wurtzite AlN (space group No. 186), Be_Al–Be_Al center, charge -1, spin 1/2, about Cs symmetry, nucleus: Al with 4 N at 1.87 to 1.91 Å, 1.88 Å from the atom with the most spin, mean of 2 alike; HSE06; e²qQ/h of ²⁷Al: 4.34 MHz; asymmetry parameter of the electric-field-gradient (EFG) tensor: 0.66; site spin magnetisation (Voronoi-cell integration): 0.001 electrons; l = 0 projected spin population in the atom's PAW sphere: -0.003 electrons; PAW-sphere p spin population of the atom: -0.005 electrons; d contribution to the site's PAW-sphere spin magnetisation: 0.004 electrons